First-principles data

tetragonal zinc fluoride (101)/titanium dioxide (101) (P4_2/mnm), fit 2 / r²SCAN+rVV10 / work of separation 2.19 J/m² / shortest distance across 2.02 Å / interface dipole 0.908 eV
P21/c SrNb2O6(101) on P3121 BaZnO2(10-10) / r²SCAN+rVV10 / work of separation 1.56 J/m² / shortest distance across 1.91 Å / interface dipole 2.12 eV
rhombohedral sodium bifluoride (01-12)/cubic scandium oxide (110) / r²SCAN+rVV10 / work of separation 1.12 J/m² / shortest distance across 2.10 Å / interface dipole -0.562 eV
F-43m ZnSe(110) on Pnma CsPbBr3(010), fit 2 / r²SCAN+rVV10 / work of separation 0.467 J/m² / shortest distance across 2.46 Å / interface dipole 0.277 eV
tungsten(100) (Im-3m)/cubic tantalum carbide (100) / r²SCAN+rVV10 / work of separation 6.51 J/m² / shortest distance across 2.08 Å / contact potential 0.588 eV
tetragonal indium(101)/trigonal AgScSe2(10-10) / r²SCAN+rVV10 (remark: this method failed a lab check: work of separation) / work of separation 0.665 J/m²
I41/amd YSi2(001) on Fm-3m CaS(100) / r²SCAN+rVV10 (remark: this method failed a lab check: work of separation) / work of separation 0.591 J/m²
chromium(110) coating on titanium dioxide (110) (brookite structure) / r²SCAN+rVV10 (remark: this method failed a lab check: a work of adhesion's change between two substrates) / work of separation 1.98 J/m² / work of adhesion (at most twice the metal's surface energy) 1.98 J/m² / contact angle 112 degrees
cubic lanthanum monosulfide (100)/cubic TbHg(100) / r²SCAN+rVV10 / work of separation 1.48 J/m² / shortest distance across 2.76 Å / contact potential -1.33 eV
cubic tetrairon nitride (110)/cubic ruthenium aluminide (110) / r²SCAN+rVV10 / work of separation 4.58 J/m² / shortest distance across 2.44 Å / contact potential -0.856 eV
Ta(110) on ZrO2-ended BaZrO3(001) (cubic perovskite structure) / r²SCAN+rVV10 (remark: this method failed a lab check: a work of adhesion's change between two substrates) / work of separation 1.84 J/m² / work of adhesion (at most twice the metal's surface energy) 1.84 J/m² / contact angle 111 degrees
cubic strontium titanate (110)/rhombohedral AgScO2(01-12) / r²SCAN+rVV10 / work of separation 1.27 J/m² / shortest distance across 1.83 Å / interface dipole 0.254 eV
gold(111) coating on divanadium carbide (111) (ζ-Fe2N structure) / r²SCAN+rVV10 / work of separation 2.83 J/m² / work of adhesion (at most twice the metal's surface energy) 2.45 J/m² / contact angle 0 degrees / spacing 1.55 Å
P42/mnm ZnF2(100) on Ia-3 La2O3(110) / r²SCAN+rVV10 / work of separation 1.33 J/m² / shortest distance across 1.88 Å / interface dipole 2.21 eV
rhombohedral gallium oxide (0001)/rhombohedral Ge4As2Te7(0001) / r²SCAN+rVV10 / work of separation 0.561 J/m² / shortest distance across 2.86 Å / interface dipole 1.06 eV
tetragonal titanium diantimonide (110)/cubic boron arsenide (110) / r²SCAN+rVV10 (remark: this method failed a lab check: work of separation) / work of separation 1.60 J/m²